InRuSn4 in I4/mcm; PBEsol; lowest zone-center optical phonon frequency (negative if imaginary): 41.69 cm-1